cubic LaRhSi in P213, no. 198, (001) facet, slab thickness = 6.3 Å
functional: DFT (r2SCAN)
surface energy: 1.4 J/m2

monoclinic HgK2Te2 in C2/m, no. 12, (010) facet, slab thickness = 10.6 Å
functional: r²SCAN+D3(BJ)-ATM
surface energy: 0.2 J/m2

tetragonal Cl4SrZn in I41/a, no. 88, (001) facet, slab thickness = 3.6 Å
functional: DFT (PBEsol)
surface energy: 0.2 J/m2

rhombohedral CrRbSe2 in R3m, no. 160, (11-20) facet, slab thickness = 3.8 Å
functional: SCAN+rVV10
remark: doubtful: it includes the strain energy of another functional's geometry
surface energy: 0.4 J/m2

monoclinic S4SeSr5 in C2/m, no. 12, (100) facet, slab thickness = 18.4 Å
functional: MACE-MPA-0 (machine-learned potential)
surface energy: 1.0 J/m2

tetragonal LaPt2SiZn in P4/nmm, no. 129, (100) facet, slab thickness = 8.4 Å
functional: DFT (r2SCAN)
surface energy: 1.2 J/m2

rhombohedral GeSb2Se2Te2 in R-3m, no. 166, (10-11) facet, slab thickness = 3.5 Å
functional: DFT (r2SCAN)
surface energy: 0.3 J/m2

trigonal MgSSe3Zn3 in P3m1, no. 156, (11-20) facet, slab thickness = 4.0 Å
functional: DFT (r2SCAN)
surface energy: 0.4 J/m2

tetragonal HfMgPdZr in P4mm, no. 99, (110) facet, slab thickness = 9.2 Å
functional: DFT (r2SCAN)
surface energy: 1.6 J/m2

hexagonal YH3O3 in P63/m, (0001) surface, 3.5 Å film
functional: hybrid DFT (HSE06)
surface energy: 0.1 J/m2

In5S7 in C2/m, (110) surface, 7.2 Å film
functional: DFT (PBEsol)
surface energy: 0.5 J/m2

WMoGe4 in P4/mmm, (110) surface, 4.7 Å film
functional: r²SCAN+SOC
remark: doubtful: it includes the strain energy of another functional's geometry
surface energy: 1.6 J/m2